DFT results

A (111)-cut slab of CmPd3 (thickness: approx. 7 Å) was studied in LDA (remark: not the ground state), where its total magnetic moment per atom equals 1.77 μB/atom.